DFT results

compound	system	functional	remark	result
bilayer van der Waals heterostructure of PtSe₂ on SnS₂ with parallel AbC AbC stacking	sites lettered from the bottom, anions in capitals, strained to a common lattice	optB86b-vdW	not checked against measurements	E_VBM − E_vac (top side) -5.745 eV; conduction band edge E_c relative to the vacuum level on the upper side -5.400 eV
Ga₂S₃ monolayer (α-In₂Se₃ prototype)	at -4% biaxial strain, relaxed from a polar start, fourfold metal below and sixfold above	PBEsol	not checked against measurements	E_VBM − E_vac (top side) -6.438 eV; conduction band edge E_c relative to the vacuum level on the upper side -4.897 eV
few-layer WS₂ (N = 6, stacking order AbA BcB AbA BcB AbA BcB)	sites lettered from the bottom, anions in capitals	LDA	not checked against measurements	E_VBM − E_vac (top side) -5.299 eV; conduction band edge E_c relative to the vacuum level on the upper side -4.365 eV
5-layer stack of BN in Ab Bc Cb Bc Cb stacking	sites lettered from the bottom, anions in capitals	HSE06 on r²SCAN+rVV10 geometries	not checked against measurements	E_VBM(K) − E_vac (top side) -6.510 eV; layer 1 character of the valence-band maximum (bottom layer = 1) 100 %; layer 2 character of the valence-band maximum (bottom layer = 1) 0.00 %; layer 3 character of the valence-band maximum (bottom layer = 1) 0.00 %; layer 4 character of the valence-band maximum (bottom layer = 1) 0.00 %; layer 5 character of the valence-band maximum (bottom layer = 1) 0.00 %
3R-stacked bilayer MoSe₂ (AbA BcB)	under a vertical pressure of 4 GPa, sites lettered from the bottom, anions in capitals	r²SCAN+rVV10	not checked against measurements	valence-band maximum (VBM) at Γ vs. vacuum above the slab -5.126 eV; layer 1 character of the valence-band maximum (bottom layer = 1) 46 %; layer 2 character of the valence-band maximum (bottom layer = 1) 54 %; E_C(K) − E_vac,top -4.136 eV; CBM weight on layer 1 from the bottom 100 %; CBM weight on layer 2 from the bottom 0.00 %
AbC AcB-stacked antiparallel bilayer HfSe₂	under a vertical pressure of 2 GPa, sites lettered from the bottom, anions in capitals	rev-vdW-DF2 with spin-orbit coupling	not checked against measurements	valence-band maximum (VBM) at Γ vs. vacuum above the slab -5.385 eV; layer 1 character of the valence-band maximum (bottom layer = 1) 74 %; layer 2 character of the valence-band maximum (bottom layer = 1) 26 %; E_C(M) − E_vac,top -5.160 eV; CBM weight on layer 1 from the bottom 10 %; CBM weight on layer 2 from the bottom 90 %
stack of α-In2Se3-type Ga2Se3 (fourfold side up), α-In2Se3-type Ga2Se3 (fourfold side down) and α-In2Se3-type Ga2Se3 (fourfold side down) (bottom to top) in AcBbA BaAcB AbBcA stacking	sites lettered from the bottom, anions in capitals	optB86b-vdW	not checked against measurements; rough, as the gap is nearly or fully closed	E_VBM − E_vac (top side) -6.142 eV; conduction band edge E_c relative to the vacuum level on the upper side -6.141 eV
bilayer α-In₂Se₃ with AcBbA BcCaB stacking (tetrahedral sides facing each other)	at +1% biaxial strain, sites lettered from the bottom, anions in capitals	rev-vdW-DF2	not checked against measurements; a layer's own planes slip at some shifts, so it may keep its form only by symmetry	E_VBM − E_vac (top side) -6.528 eV; conduction band edge E_c relative to the vacuum level on the upper side -6.090 eV